{"compound": "clean W(110)", "system": "surface W atom (bonded to 10 W, and to Al of the adsorbate; level with the adsorbate-free surface's top heavy atom) beside intact adsorbed AlCl3, θ = 0.88 nm⁻²", "method": "PBEsol ΔSCF on r2SCAN+rVV10 geometries", "remark": "its lab check passed, but had no case like this; at best metastable, as a reacted form is lower", "BE(W 4f7/2) relative to the Fermi edge with single-line experimental calibration [eV]": 31.05, "ΔBE(W 4f7/2) vs. the substrate peak [eV]": -0.34}